formula, symmetry, system, theory, work function [eV]
Hf5C4N, "C2/m, no. 12", "(100) face, slab thickness = 18.7 Å", r2SCAN+D3(BJ), 4.1
InAu2SnBi, "C2/m, no. 12", "(010) face, slab thickness = 8.9 Å", DFT (PBEsol), 4.3
LaNi2In, "R-3m, no. 166", "(11-20) face, slab thickness = 4.4 Å", r2SCAN meta-GGA, 3.8
MgZrCo2, "Fm-3m, no. 225", "(110) face, slab thickness = 4.3 Å", HSE06 hybrid DFT, 3.8